Computed values

compound; system; method; remark; result
GaP (F-43m) with Se on 1.56% of the P sites (3.9×10²⁰ cm⁻³); periodic array of neutral dopants, at the undoped r2SCAN lattice, no spin-orbit coupling; TASK on r2SCAN geometries; "not checked against measurements; the sampled k-points may miss some valleys"; E_F − E_CBM 0.142 eV
initially bare AlN(10-10), after adsorbing 6.5 F per nm²; reaction HF(g) → F(surface) + 1/2 H2(g), 0.93 nm² cell; r2SCAN+rVV10; "not checked against measurements; a rebuilt layer, which a real surface needn't reach"; average reaction energy from zero to this coverage -1.91 eV
silicon-I; substitutional bismuth atom (Bi_{Si}), charge 0, spin 1/2, about Td symmetry, nucleus: Si with 4 Si at 2.36 Å, 6.8 Å from the atom with the most spin, mean of 4 alike; r2SCAN on HSE06 geometries; "the cell is far too small for this state; the isotropic part lacks core polarization"; "Si-29 contact hyperfine constant -6.03 MHz; ²⁹Si anisotropic hyperfine parameter b (with A∥ = a + 2b) -0.16 MHz"
In-Ga-O in the amorphous phase (In:Ga at. ratio 2:1); "In atom (with a share of the trapped electrons; neighbours O at 2.07, 2.16, 2.33 and 2.63 Å; nearest metal In at 2.94 Å; 2.13 Å from the defect) at interstitial H (charge -1; as a hydroxyl; nearest metals In at 2.1 Å, In at 2.4 Å, In at 2.4 Å, In at 2.7 Å and In at 2.8 Å)"; HSE06 ΔSCF on r2SCAN geometries; "not checked against measurements; a learned potential made the glass; the structure isn't a minimum in HSE06; it may ionize in a larger cell; metals trap two of the electrons, and in HSE06 such forms are almost never as stable as charge +1; without the cell's charged background, about 0.2 eV higher per unit of positive charge"; In 3d BE shift vs. mean In BE of the defect-free film -0.63 eV
In-Ga-O in the amorphous phase (In:Ga at. ratio 1:1); O atom (bonded to 1 In and 2 Ga at 1.84 to 2.11 Å), no defects, quench #7; r2SCAN meta-GGA; "such values missed their lab check; a learned potential made the glass"; "C_Q (e²qQ/h) of ¹⁷O 5.95 MHz; asymmetry parameter η of the electric field gradient tensor 0.53"
reaction IrCl(CO)3* → Ir(CO)3* + Cl* on Si-terminated IrSi(011) (axes b < a < c) precovered with 7.6 I per nm²; in-plane cell area 1.57 nm²; harmonic transition-state theory on RPBE//rev-vdW-DF2; "the saddle has no imaginary mode on a rigid slab; the layer rearranges into a higher form than its reference, and a lower one may exist; may be too fast, as any rise to the separated fragments isn't counted"; log₁₀ of the reaction probability per gas-surface collision at 300 °C, without blocking by the layer -41.2
a regular Si-O bond near the interface of SiO2 on Si0.75Ge0.25(001) strained to Si; 0.6 Å into the Si0.75Ge0.25 from interface 1, total charge 0, reaction: Si-O + HF → Si-F + H-O; HISS + transition-state theory with a kT/h prefactor; "one path at one site in one model; not checked against measurements"; "log10 of the forward rate constant (s⁻¹) from the ZPE-corrected barrier at 125 °C -0.2; log10 of the forward rate constant (s⁻¹) from the ZPE-corrected barrier at 400 °C 5.4; log10 of the reverse-reaction rate per second with zero-point vibrational energy correction, 125 °C 7.6; log10 of the reverse-reaction rate per second with zero-point vibrational energy correction, 400 °C 10.0"
a regular Si-O bond near the interface of amorphous Y2O3 on amorphous SiO2; 0.7 Å into the amorphous SiO2 from interface 1, total charge 0, reaction: among the atoms of Si-O + a free H atom, a step that breaks Y-O, Y-O and Si-O and forms Y-O, Y-O, Y-O and O-H; HSE06 hybrid DFT; "one path at one site in one model; a more direct path may be much lower; an end point may not be fully relaxed; may include a change elsewhere in the stack; not checked against measurements"; E_TS vs. neutral site + free H atom 1.34 eV